Computed values

monoclinic Ga6Sb3Se2S [C2/m, no. 12] by PET-OMAD-S (machine-learned potential) (remark: doubtful: the cell and its end members may not have kept one structure) => energy of mixing from Ga2SbSe and Ga2SbS in the R-3m structure 1.714 meV/atom